Formula	Space group	Case	Method	Computed direct gap E_g,dir [eV]
K1 Na2 P1	Pmmn, No. 59	+1.5% biaxial strain in the (001) plane, other dimensions held	RS-DDH	1.028
MgCdTeS	Pm	-	PBEsol	1.071